Computed values

Within ωB97M-V//ωB97X-D3(BJ), the reactant complex of the gas-phase protolysis Hf(N(CH3)2)4 + HCOOH → Hf(N(CH3)2)3(HCOO) + HN(CH3)2 (singlet) (remark: not checked against measurements) is found to have a H − H(separated reactants) at 298 K of -43.5 kJ/mol.
the pre-reaction complex of the gas-phase protolysis Ti(NH₂)₂Br₂ + NH₃ → Ti(NH₂)₃Br + HBr (multiplicity: singlet) was studied in PW6B95-D3(BJ)//ωB97X-D3(BJ) (remark: not checked against measurements), where its H − H(separated reactants) at 298 K equals -58.9 kJ/mol.
Within PW6B95-D3(BJ)//ωB97X-D3(BJ), the reactant complex of the gas-phase ligand exchange W(CH3)6 + Zn(C2H5)2 → W(C2H5)(CH3)5 + Zn(C2H5)(CH3) (singlet) (remark: not checked against measurements) is found to have a H − H(separated reactants) at 298 K of -24.7 kJ/mol.
Within ωB97M-V//ωB97X-D3(BJ), the entrance-channel complex of the gas-phase Ti(CH₃)Cl₃ + AlH(CH₃)₂ → TiHCl₃ + Al(CH₃)₃ exchange reaction (multiplicity: singlet) (remark: not checked against measurements) is found to have a H − H(separated reactants) at 298 K of -87.3 kJ/mol.
Within ωB97M-V//ωB97X-D3(BJ), the reactant complex of the gas-phase silylation Ni(dmap)2 + SiH2Cl2 → Ni(SiHCl2)(dmap) + Hdmap (singlet; Hdmap: 1-dimethylamino-2-propanol, dmap: 1-dimethylamino-2-propoxide) (remark: not checked against measurements; spin-contaminated) is found to have a H − H(separated reactants) at 298 K of -45.7 kJ/mol.
the product complex of the gas-phase ligand exchange Cu(dmap)2 + SiH2I2 → Cu(dmap)I + SiH2IOCH(CH2N(CH3)2)(CH3) (doublet; dmap: 1-dimethylamino-2-propoxide) was studied in ωB97M-V//ωB97X-D3(BJ) (remark: not checked against measurements), where its H − H(separated reactants) at 298 K equals -162.3 kJ/mol.
Within PW6B95-D3(BJ)//ωB97X-D3(BJ), the product complex of the gas-phase silylation MoCp2Cl2 + SiH4 → Mo(SiH3)CpCl2 + CpH (multiplicity: singlet) (remark: not checked against measurements) is found to have a H − H(separated reactants) at 298 K of 40.2 kJ/mol.
Within PBE0-D3(BJ)//ωB97X-D3(BJ), the product complex of the vapor-phase ligand redistribution IrCl(CO)₃ + Al(C₂H₅)₃ → Ir(C₂H₅)(CO)₃ + Al(C₂H₅)₂Cl (multiplicity: singlet) (remark: not checked against measurements) is found to have a H − H(separated reactants) at 298 K of -140.2 kJ/mol.
the entrance-channel complex of the gas-phase Sn(CH₃)₃Cl + Al(CH₃)₃ → Sn(CH₃)₄ + Al(CH₃)₂Cl exchange reaction (multiplicity: singlet) was studied in r2SCAN-D4//ωB97X-D3(BJ) (remark: not checked against measurements), where its H − H(separated reactants) at 298 K equals -48.8 kJ/mol.
the reactant complex of the gas-phase ligand exchange CuI + SiH2Cl2 → CuH + SiHCl2I (singlet) was studied in r2SCAN-D4//ωB97X-D3(BJ) (remark: not checked against measurements), where its H − H(separated reactants) at 298 K equals -95.5 kJ/mol.
an intermediate of the gas-phase silylation Pt(acac)2 + SiHCl3 → Pt(SiCl3)(acac) + Hacac (singlet, whose only reacting bonds are the old Pt-O and the new Pt-Si; Hacac: acetylacetone (enol), acac: acetylacetonate) was studied in ωB97M-V//ωB97X-D3(BJ) (remark: not checked against measurements), where its H − H(separated reactants) at 298 K equals -55.9 kJ/mol.
Within r2SCAN-D4//ωB97X-D3(BJ), the product complex (PC) for RuF₅ + H₂O₂ → Ru(OOH)F₄ + HF (protolysis, gas phase) (multiplicity = 4) (remark: not checked against measurements) is found to have a H − H(separated reactants) at 298 K of -109.4 kJ/mol.